First-principles data

Calculations on vacancy-mediated Pt diffusion in tungsten silicide (WSi$_2$) (I4/mmm, No. 139) (on Si's site, paired with a vacancy of Si) with PBEsol on r2SCAN geometries (remark: not checked against measurements; may not be converged with the cell's size) yield a solute–vacancy binding energy (positive = attractive) of -0.08 eV.